formula	space group	case	functional	remark	E_surf [J/m^2]
Sr2MgAg(110)	No. 123	d_slab = 11.1 Å	HSE03+SOC	doubtful: it includes the strain energy of another functional's geometry	0.43
BaCa2Sn	Cmcm	(001) surface, 9.0 Å film	PET-OMAD-S (machine-learned potential)	-	0.48
Sc2In2GaN5	C2/m	(100) surface, 13.8 Å film	PBEsol	-	2.62
Ta2WMo3N4(110)	No. 99	d_slab = 4.2 Å	MACE-MPA-0 (machine-learned potential)	-	1.84
GdMn2Si2	I4/mmm	(100) surface, 5.8 Å film	PBEsol	-	2.28
Sr6N2OF3(010)	No. 12	d_slab = 11.1 Å	MS1	doubtful: it includes the strain energy of another functional's geometry	0.60
LiTlZnSe2(010)	No. 12	d_slab = 4.1 Å	PET-MAD-S 1.6 (machine-learned potential)	-	0.33
La4AgAl(101)	No. 123	d_slab = 10.9 Å	PBEsol	-	1.04